orthorhombic WCr₂RuRh₆ (Amm2) / r2SCAN / G: 123 GPa / Young's modulus: 318 GPa